Computed values

BeHg2PbS4 in P-42m
functional: GGA-PBEsol
volume: 23.8 Å³/atom

AgSbSe3 in C2/m
functional: GGA-PBEsol
volume: 26.4 Å³/atom

La2CrAl3 in P63/mmc
functional: GGA-PBEsol
volume: 21.3 Å³/atom

B4P3N in Imm2
functional: rev-vdW-DF2
volume: 14.4 Å³/atom

B2AlIn5Sb4As4 in Imm2
functional: PET-OMat-S (machine-learned potential)
volume: 27.3 Å³/atom

Li2BeGe in F-43m
functional: MACE-MPA-0 (machine-learned potential)
volume: 12.0 Å³/atom

LiMgPtSb in F-43m
functional: GGA-PBEsol
volume: 16.8 Å³/atom

Pt2CuGa in P4/mmm
functional: WC
volume: 14.0 Å³/atom